Computed values

[r2SCAN] InGaZnO4 (amorphous), O atom (bonded to 1 Ga and 3 Zn; 3.66 Å from the defect) at interstitial H (charge -1; as a hydroxyl; nearest metals Zn at 2.6 Å, Zn at 2.7 Å, In at 2.7 Å, In at 2.9 Å and Zn at 3.4 Å) (remark: not checked against measurements; a learned potential made the glass; it may ionize in a larger cell; metals trap two of the electrons, and in HSE06 such forms are almost never as stable as charge +1; without the cell's charged background, about 0.2 eV higher per unit of positive charge; with the core hole its sign may differ): initial-state O 1s binding energy relative to the average for oxygen in the defect-free film = 0.81 eV, initial-state O 1s core-level binding energy shift relative to the same atom in the defect-free structure = 0.03 eV
[r2SCAN] amorphous phase of In-Ga-Zn-O with 1:4:1 cation stoichiometry, O atom (bonded to 4 Ga; 3.12 Å from the defect) at interstitial H (charge +1; as a hydroxyl; nearest metals Ga at 2.4 Å, Ga at 2.5 Å, Ga at 2.6 Å, Ga at 2.6 Å and In at 2.7 Å) (remark: not checked against measurements; a learned potential made the glass; without the cell's charged background, about 0.2 eV higher per unit of positive charge; with the core hole its sign may differ): initial-state O 1s binding energy relative to the average for oxygen in the defect-free film = 0.74 eV, initial-state O 1s core-level binding energy shift relative to the same atom in the defect-free structure = 0.33 eV
[r2SCAN] amorphous In-Ga-Zn oxide (In:Ga:Zn = 1:3:2), O atom (bonded to 1 In and 3 Zn; 3.44 Å from the defect) at interstitial H (charge -1; as H on metal; nearest metals Ga at 1.6 Å, Zn at 2.0 Å, Ga at 2.6 Å, Ga at 2.9 Å and Ga at 3.0 Å) (remark: not checked against measurements; a learned potential made the glass; usually not the lowest form at this charge; without the cell's charged background, about 0.2 eV higher per unit of positive charge; with the core hole its sign may differ): initial-state O 1s binding energy relative to the average for oxygen in the defect-free film = -0.55 eV, initial-state O 1s core-level binding energy shift relative to the same atom in the defect-free structure = 0.17 eV
[r2SCAN] amorphous Ga-Zn oxide (Ga:Zn = 1:2), O atom (bonded to 3 Zn; 2.51 Å from the defect) at an O vacancy (charge +2; the missing O was bonded to 1 Ga and 3 Zn; nearest metals Ga at 2.1 Å, Zn at 2.2 Å, Zn at 2.4 Å, Zn at 3.1 Å and Zn at 3.1 Å) (remark: not checked against measurements; a learned potential made the glass; without the cell's charged background, about 0.2 eV higher per unit of positive charge; with the core hole its sign may differ): initial-state O 1s binding energy relative to the average for oxygen in the defect-free film = 0.04 eV, initial-state O 1s core-level binding energy shift relative to the same atom in the defect-free structure = 0.57 eV
[r2SCAN] a-In-Ga-O (cation ratio In:Ga = 3:1), O atom (bonded to 4 In; 3.20 Å from the defect) at an O vacancy (charge 0; the missing O was bonded to 3 In and 1 Ga; nearest metals In at 1.9 Å, In at 2.2 Å, In at 2.5 Å, Ga at 3.1 Å and Ga at 3.5 Å) (remark: not checked against measurements; a learned potential made the glass; it may ionize in a larger cell; includes a lasting rearrangement of the glass; with the core hole its sign may differ): initial-state O 1s binding energy relative to the average for oxygen in the defect-free film = 0.03 eV, initial-state O 1s core-level binding energy shift relative to the same atom in the defect-free structure = -0.17 eV
[r2SCAN] In2O3 (amorphous), O atom (bonded to 4 In; 3.23 Å from the defect) at an O vacancy (charge 0; the missing O was bonded to 3 In; nearest metals In at 1.5 Å, In at 2.0 Å, In at 2.3 Å, In at 3.4 Å and In at 3.6 Å) (remark: not checked against measurements; a learned potential made the glass; it may ionize in a larger cell; with the core hole its sign may differ): initial-state O 1s binding energy relative to the average for oxygen in the defect-free film = 0.34 eV, initial-state O 1s core-level binding energy shift relative to the same atom in the defect-free structure = 0.10 eV
[r2SCAN] a-In-Zn-O (cation ratio In:Zn = 1:2), O atom (bonded to 1 In and 4 Zn; to 1 In and 3 Zn without the defect; 3.25 Å from the defect) at interstitial H (charge -1; as a hydroxyl; nearest metals Zn at 2.3 Å, Zn at 2.6 Å, Zn at 2.6 Å, Zn at 2.6 Å and Zn at 2.7 Å) (remark: not checked against measurements; a learned potential made the glass; it may ionize in a larger cell; metals trap two of the electrons, and in HSE06 such forms are almost never as stable as charge +1; without the cell's charged background, about 0.2 eV higher per unit of positive charge; with the core hole its sign may differ): initial-state O 1s binding energy relative to the average for oxygen in the defect-free film = -0.07 eV, initial-state O 1s core-level binding energy shift relative to the same atom in the defect-free structure = 0.26 eV
[r2SCAN] amorphous In-Ga oxide (In:Ga = 1:1), O atom (neighbours Ga at 1.86 Å (which has 5 O), In at 2.10 Å (5 O), In at 2.17 Å (6 O), Ga at 2.31 Å (5 O)), defect-free, quenched sample 2 (remark: not checked against measurements; a learned potential made the glass): initial-state O 1s binding energy relative to the average for oxygen in the defect-free film = 0.08 eV
[r2SCAN] amorphous In-Ga-Zn oxide (In:Ga:Zn = 4:2:3), O atom (bonded to 1 In, 1 Ga and 1 Zn; 3.85 Å from the defect) at interstitial H (charge -1; as a hydroxyl; nearest metals Zn at 2.5 Å, In at 2.5 Å, In at 2.5 Å, In at 2.7 Å and Zn at 2.9 Å) (remark: not checked against measurements; a learned potential made the glass; it may ionize in a larger cell; metals trap two of the electrons, and in HSE06 such forms are almost never as stable as charge +1; without the cell's charged background, about 0.2 eV higher per unit of positive charge; with the core hole its sign may differ): initial-state O 1s binding energy relative to the average for oxygen in the defect-free film = -0.16 eV, initial-state O 1s core-level binding energy shift relative to the same atom in the defect-free structure = 0.11 eV
[r2SCAN] amorphous phase of In-Ga-Zn-O with 3:1:2 cation stoichiometry, O atom (bonded to 3 In and 1 Zn; 3.09 Å from the defect) at interstitial H (charge -1; as H on metal; nearest metals Zn at 1.6 Å, Zn at 1.7 Å, Ga at 3.1 Å, In at 3.3 Å and In at 3.3 Å) (remark: not checked against measurements; a learned potential made the glass; usually not the lowest form at this charge; without the cell's charged background, about 0.2 eV higher per unit of positive charge; with the core hole its sign may differ): initial-state O 1s binding energy relative to the average for oxygen in the defect-free film = -0.42 eV, initial-state O 1s core-level binding energy shift relative to the same atom in the defect-free structure = 0.12 eV
[r2SCAN] amorphous In-Ga-Zn oxide (In:Ga:Zn = 2:1:1), O atom (bonded to 3 In; 3.85 Å from the defect) at an O vacancy (charge 0; the missing O was bonded to 2 In and 1 Ga; nearest metals In at 1.6 Å, In at 1.8 Å, In at 2.7 Å, Ga at 2.8 Å and Ga at 3.4 Å) (remark: not checked against measurements; a learned potential made the glass; with the core hole its sign may differ): initial-state O 1s binding energy relative to the average for oxygen in the defect-free film = -0.74 eV, initial-state O 1s core-level binding energy shift relative to the same atom in the defect-free structure = -0.14 eV
[r2SCAN] a-Ga-Zn-O (cation ratio Ga:Zn = 1:1), O atom (bonded to 2 Ga and 2 Zn; 3.05 Å from the defect) at interstitial H (charge -1; as a hydroxyl; nearest metals Ga at 2.2 Å, Ga at 2.4 Å, Zn at 2.4 Å, Zn at 2.6 Å and Zn at 2.7 Å) (remark: not checked against measurements; a learned potential made the glass; metals trap two of the electrons, and in HSE06 such forms are almost never as stable as charge +1; includes a lasting rearrangement of the glass; without the cell's charged background, about 0.2 eV higher per unit of positive charge; with the core hole its sign may differ): initial-state O 1s binding energy relative to the average for oxygen in the defect-free film = 0.12 eV, initial-state O 1s core-level binding energy shift relative to the same atom in the defect-free structure = 0.02 eV